{"formula": "amorphous In2O3 (a-In2O3)", "case": "In atom (bonded to 5 O; 3.94 Å from the defect) at an O vacancy holding one H (charge +1; as H on metal; the missing O was bonded to 3 In; nearest metals In at 2.2 Å, In at 2.2 Å, In at 2.3 Å, In at 3.8 Å and In at 3.8 Å)", "xc": "DFT-r2SCAN", "remark": "such values missed their lab check, which had only other elements; a learned potential made the glass", "quadrupole coupling C_Q of ¹¹⁵In [MHz]": -213, "field-gradient asymmetry η": 0.43}
{"formula": "an isolated pair of neutral I and Ir atoms", "case": "lowest electronic state found, head-on collision, by centre-of-mass energy", "xc": "scalar-relativistic LDA", "remark": "not checked against measurements; lacks spin-orbit coupling, which matters here", "distance of closest approach (at 1 eV) [Å]": 1.876, "distance of closest approach (at 3 eV) [Å]": 1.820, "distance of closest approach (at 10 eV) [Å]": 1.689, "distance of closest approach (at 30 eV) [Å]": 1.507, "distance of closest approach (at 100 eV) [Å]": 1.260}
{"formula": "a-GaZnO (Ga:Zn = 1:5)", "case": "O atom (bonded to 4 Zn at 1.92 to 2.18 Å), defect-free, quenched sample 2", "xc": "r2SCAN with semicore states", "remark": "such values missed their lab check; a learned potential made the glass", "quadrupole coupling C_Q of ¹⁷O [MHz]": -1.80}
{"formula": "cubic Y2O3", "sg": "No. 206", "case": "Al interstitial defect", "xc": "DFT-HSE06", "distance from the Al atom to its nearest neighbour, O (charge +3) [Å]": 1.75, "distance from the Al atom to its nearest neighbour, O (charge +2) [Å]": 1.74, "distance from the Al atom to its nearest neighbour, O (charge +1) [Å]": 1.84, "distance from the Al atom to its nearest neighbour, O (charge 0) [Å]": 1.86, "distance from the Al atom to its nearest neighbour, O (charge -1) [Å]": 1.81}
{"formula": "amorphous Si3N4 functionalized with fluorine at 4.3 atoms/nm² and NH at 4.3 groups/nm²", "case": "reaction F* + RuO4 → RuO4F* (bound by one of its O in the place of that F), 1.16 nm² cell, gas at 10 Pa", "xc": "transition-state theory on HSE06-D3(BJ)//r2SCAN+rVV10", "remark": "r2SCAN+rVV10 missed its lab check on sticking probabilities; a higher saddle may lie on the way; its edge-sharing tetrahedra may be unusually reactive; one patch of a glass that a learned potential made; the product can fall back, so it assumes a further step that takes 1 s; the slab has a lower form; with estimated vibrations", "log10 of the net rate per site in s⁻¹, ignoring competing reactions (150 °C)": -27.0, "log10 of the net rate per site in s⁻¹, ignoring competing reactions (250 °C)": -24.4, "log10 of the net rate per site in s⁻¹, ignoring competing reactions (350 °C)": -22.6, "log10 of the net rate per site in s⁻¹, ignoring competing reactions (450 °C)": -21.3}
{"formula": "(100)-oriented freestanding β-Ga2O3 (C2/m) film 6 cation layers thick", "case": "indexed on a 12.2 × 3.0 × 5.8 Å cell, 2×1 cell, with 1 × (O replaced by 2 F) on each face per 35 Å² cell", "xc": "LDA on r2SCAN+rVV10 geometries", "remark": "not checked against measurements", "surface energy (mean of both faces, relative to the crystal and free HF and H2O at 0 K) [J/m²]": 0.5, "energy relative to the bulk β (C2/m) phase and free HF and H2O at 0 K [meV per cation]": 95.1, "energy change from the bare film (per O replaced by 2 F, taking up HF and giving off H2O, negative if favorable) [eV]": -0.567, "magnitude of the difference between its faces' vacuum levels [eV]": 0.00}
{"formula": "the aqueous equilibrium [IrCl4(H2O)2]⁻ + Cl⁻ ⇌ [IrCl5(H2O)]²⁻ + H2O", "xc": "r2SCAN-D4/SMD//B3LYP-D4 with 12 explicit outer waters", "remark": "the same calculation in ωB97M-V/SMD missed its lab check; the method's mean absolute error on like measurements is 1.9 log units", "log10 of the binding constant at 25 °C": -2.4}
{"formula": "surface dissociation step Al(CH3)I2* + * → Al(CH3)I* + I* on Al/Sc-terminated Al3Sc(111)", "xc": "harmonic transition-state theory on rev-vdW-DF2", "remark": "this method missed its lab check on barriers", "log10 of the forward rate constant in s⁻¹ (200 °C)": 12.3, "log10 of the forward rate constant in s⁻¹ (300 °C)": 12.4, "log10 of the forward rate constant in s⁻¹ (400 °C)": 12.4, "log10 of the backward rate constant in s⁻¹ (300 °C, per site at unit coverages)": 10.9, "log10 of the reaction probability per collision from the gas (300 °C)": 0.0}
{"formula": "wurtzite AlN with Ca on 16.7% of the cation sites and Hf on 16.7% of the cation sites", "case": "(0001) film at +3% biaxial strain, one quasi-random Al32Ca8Hf8N48 cell", "xc": "r2SCAN+rVV10", "remark": "this method missed its lab check", "electromechanical coupling kt² [%]": 23.9}
{"formula": "reaction Rh(acac)(cod)* → Rh(CH3C(O)CHC(CH2)O)(cod)* + H* on Rh(111) precovered with 10.2 H per nm²", "case": "1.57 nm² cell, acac: acetylacetonate, cod: 1,5-cyclooctadiene", "xc": "optB88-vdW//rev-vdW-DF2", "remark": "the same calculation in rev-vdW-DF2 missed its lab check on clean surfaces' barriers; any barrier to entering the layer is left out", "energy of the transition state relative to the gas-phase reactant [eV]": -1.74}
{"formula": "bare Mo(110) slab", "case": "reaction tBuCOOH → C5H9O* + O* + H* (in which further bonds part too; tBuCOOH = pivalic acid), 1.12 nm² cell", "xc": "rev-vdW-DF2//r2SCAN+rVV10", "remark": "not checked against measurements; other bonds change too", "reaction energy (from the separated reactants to the adsorbed products) [eV]": -4.26}
{"formula": "gas-phase dissociative electron attachment e⁻ + GaCl2(NEt2) → GaCl2⁻ + NEt2", "xc": "ωB97M-V//ωB97X-D3(BJ)", "remark": "not checked against measurements", "thermochemical threshold energy at 0 K [eV]": 0.00}
{"formula": "aqueous conversion of [Zr(CHO2)(OH)3(H2O)2] (octahedral, singlet, ligand bound by 1 carboxyl O) to [Zr(CHO2)(OH)3(H2O)3] (pentagonal bipyramidal, singlet, ligand bound by 1 carboxyl O)", "case": "balanced by liquid water; ligand, in any protonation state: formate", "xc": "ωB97M-V/SMD//B3LYP-D4 with 12 explicit outer waters and a learned potential's vibrations", "remark": "not checked against measurements; unsure by about 10 kJ/mol", "standard Gibbs energy change at 25 °C [kJ/mol]": 18.0}
{"formula": "gas-phase dissociative ionization e⁻ + BH3(PMe3) → BH3 + PMe3⁺ + 2 e⁻", "xc": "B2GP-PLYP-D3(BJ)//ωB97X-D3(BJ)", "remark": "not checked against measurements", "thermochemical threshold energy at 0 K [eV]": 9.28}
{"formula": "Si dangling bond backed by three Si atoms near the interface of SiO2 on Si0.75Ge0.25(001) under strain to Si", "case": "0.8 Å into the Si0.75Ge0.25 from interface 2", "xc": "DFT-HSE06", "remark": "one site in one model; this method missed its lab check", "isotropic Si-29 hyperfine coupling of the atom with the most spin (charge state 0) [MHz]": -278.1}
{"formula": "bare W(110) slab", "case": "methoxo(methyl)bis(methylcyclopentadienyl)hafnium adsorbed on a full inhibitor layer of aniline (bound by aniline → C6H6N* + ½ H2; 2.0 per nm²), less one molecule per cell,, 1.48 nm² cell", "xc": "transition-state theory on r2SCAN+rVV10", "remark": "not checked against measurements; with estimated vibrations", "Arrhenius activation energy of molecular desorption (250 °C) [eV]": 2.10, "log10 of the prefactor of molecular desorption in s⁻¹ (250 °C)": 22.1, "log10 of the rate constant of molecular desorption in s⁻¹ (150 °C)": -2.9, "log10 of the rate constant of molecular desorption in s⁻¹ (250 °C)": 1.9, "log10 of the rate constant of molecular desorption in s⁻¹ (350 °C)": 5.1}
{"formula": "isolated Si⁰–Pd⁰ atom pair", "case": "lowest electronic state found, relative to the separate atoms", "xc": "scalar-relativistic PBE0", "remark": "not checked against measurements", "interaction energy (0.5 Å apart) [eV]": 1201.5, "interaction energy (0.6 Å apart) [eV]": 685.5, "interaction energy (0.7 Å apart) [eV]": 416.7, "interaction energy (0.8 Å apart) [eV]": 261.2, "interaction energy (0.9 Å apart) [eV]": 161.8, "interaction energy (1 Å apart) [eV]": 98.09}
{"formula": "bilayer α-In2Se3 with oppositely polarized layers (tetrahedral sides inward) in AcBbA BcCaB registry", "case": "at -2% biaxial strain, sites lettered from the bottom, anions in capitals", "xc": "r2SCAN+rVV10", "remark": "not checked against measurements; a layer's own planes slip at some shifts, so it may keep its form only by symmetry", "interlayer spacing between the facing atomic planes [Å]": 3.171, "electrostatic potential step (vacuum above minus below) [mV]": -6.0, "interlayer shear mode of rigid layers [cm-1]": 11.1, "interlayer breathing mode of rigid layers [cm-1]": 20.7, "mean electrostatic potential at the upper layer's atoms minus the lower's [mV]": -6.6, "electron transfer from the lower layer to the upper [×10¹² cm⁻²]": 0.38}
{"formula": "gaseous MoCl3(OiPr)", "case": "name: trichloro(isopropoxo)molybdenum", "xc": "binary-encounter-Bethe (BEB) theory on Hartree-Fock orbitals with an ωB97M-V threshold", "remark": "not checked against measurements; Hartree-Fock's electronic state may differ from DFT's", "total electron-impact ionization cross section at 10 eV [Å²]": 0.126, "total electron-impact ionization cross section at 12 eV [Å²]": 0.318, "total electron-impact ionization cross section at 15 eV [Å²]": 1.79, "total electron-impact ionization cross section at 20 eV [Å²]": 6.58, "total electron-impact ionization cross section at 30 eV [Å²]": 13.6, "total electron-impact ionization cross section at 50 eV [Å²]": 19.8}
{"formula": "amorphous Al2O3 with 7.2 OH per nm²", "case": "reaction OH* + Hhfac → hfac* + H2O (Hhfac = hexafluoroacetylacetone (enol)), 1.11 nm² cell, gas at 10 Pa", "xc": "transition-state theory on HSE06-D3(BJ)//r2SCAN+rVV10", "remark": "r2SCAN+rVV10 missed its lab check on sticking probabilities; no saddle was found; one patch of a glass that a learned potential made; the slab has a lower form; with estimated vibrations", "log10 of the net rate per site in s⁻¹, ignoring competing reactions (150 °C)": 2.1, "log10 of the net rate per site in s⁻¹, ignoring competing reactions (250 °C)": 2.0, "log10 of the net rate per site in s⁻¹, ignoring competing reactions (350 °C)": 1.9, "log10 of the net rate per site in s⁻¹, ignoring competing reactions (450 °C)": 1.8}
{"formula": "methylated a-SiO2 slab modeling SiOCH, bearing 2.8 Si-CH3 groups and 1.4 OH groups per nm²", "case": "reaction O-H* + Ru(PhEt)(Et-chd) → O-Ru(PhEt)(Et-chd·H)* (Ru(PhEt)(Et-chd) = (1-ethyl-1,4-cyclohexadiene)(ethylbenzene)ruthenium) at a full inhibitor layer of butylphosphonic acid (bound by BuPO3H2 + OH* → PC4H10O3* + H2O; 0.7 per nm²), 1.45 nm² cell, gas at 10 Pa", "xc": "transition-state theory on HSE06-D3(BJ)//r2SCAN+rVV10", "remark": "not checked against measurements; one patch of a glass that a learned potential made; the slab may have a lower form; with estimated vibrations", "Arrhenius activation energy of the reaction from the adsorbed state (250 °C) [eV]": 2.02, "log10 of the rate constant of the reaction from the adsorbed state in s⁻¹ (250 °C)": -6.9, "log10 of the reverse rate constant in s⁻¹ (250 °C)": 5.7, "log10 of the forward rate per site in s⁻¹, ignoring the reverse reaction (250 °C)": -13.0}
{"formula": "amorphous oxide with a metal composition of In:Ga:Zn = 1:3:2", "case": "O atom (neighbours Ga at 1.83 Å (which has 4 O), Ga at 1.84 Å (4 O)), defect-free, quenched sample 3", "xc": "r2SCAN ΔSCF", "remark": "not checked against measurements; a learned potential made the glass", "core-level O 1s binding-energy shift (relative to its element's mean in the defect-free film) [eV]": -0.36}
{"formula": "gas-phase dissociation GaMeBr⁺ → GaBr + CH3⁺", "xc": "ωB97M-V//ωB97X-D3(BJ)", "remark": "not checked against measurements", "dissociation energy at 0 K [eV]": 3.72}
{"formula": "a single Co adatom on Ru(0001) with Mn in a quarter of its top layer", "xc": "DFT-PBEsol", "remark": "the same calculation in r2SCAN+rVV10 missed its lab check on metal adatoms; the added element's arrangement is assumed", "adsorption energy from the free atom (negative if bound) [eV]": -4.881}